rVV10 gives a sheet of BaBi2F12 in P-1 (2 layers) an IP of 10.6 eV. GW (G₀W₀@HSE06) gives Cd2GeSiP4 in I-4 a theoretical bandgap energy of 2.2 eV. MS0 predicts that the (101) facet of Y2SiSe in I4_1/amd (d_slab = 10.3 Å) has a theoretical bandgap energy of 0.0 eV. r²SCAN gives Ti_Yb in rock-salt ytterbium monoarsenide (1 out of 16) (remark: doubtful) an electronic DOS in a window of about ±0.4 eV centered on the Fermi energy of 4.912 states/eV per atom.